Computed values

Within GGA-PBE, WHfN2 in P-6m2 is found to have an a-axis length of 3.654 Å, a unit cell dimension c of 4.401 Å, a theoretical density of 12.74 g/cm3, an average nearest-neighbour interatomic distance of 2.109 Å and a shortest interatomic contact of 2.109 Å.
O substituting for P (site 2 of 3) in In4Ga2P3As3 in P3m1 (1 in 9) was studied in GGA-PBEsol, where its a-axis length equals 4.105 Å, its unit cell dimension c equals 20.11 Å, its mean dopant–neighbour distance over the 4 closest atoms equals 2.251 Å and its change in average atomic volume equals -2.006 %.
A neutral missing oxygen atom (VO) in Nb2BaSrO6 in Fm-3m (pure-element reservoirs, 30-atom supercell) was studied in SevenNet-l3i5 (machine-learned potential), where its defect formation energy equals 5.8 eV.
GaAlAsBi in R3m was studied in GGA-PBE, where its calculated bandgap energy equals 0.0 eV.
A 2D sheet of orthorhombic arsenic (number of layers: 3) was studied in r²SCAN, where its DOS within ~0.2 eV of E_F equals 0.051 states/eV per atom.
Within GGA-PBE, the (001) surface of LuN in Fm-3m (7.1 Å film) is found to have an ionization potential (IP) of 3.3 eV.
Within BLYP, a (001)-oriented surface of B27 iron monoboride (film thickness 4.0 Å) is found to have a WF of 4.2 eV. When FeB (Pnma) is measured, the work function is 3.6 eV.
Within MACE-MPA-0+D3(BJ) (machine-learned potential), LuYO3 in R3c is found to have a bulk modulus K of 150 GPa.